{"formula": "amorphous InGaZnO4 of low density (5.53 g/cm³)", "case": "In atom (bonded to 6 O at 2.11 to 2.23 Å), defect-free, quenched sample 3", "xc": "LAK on r2SCAN geometries", "remark": "such values missed their lab check, which had only other elements; a learned potential made the glass", "C_Q(¹¹⁵In) [MHz]": 193}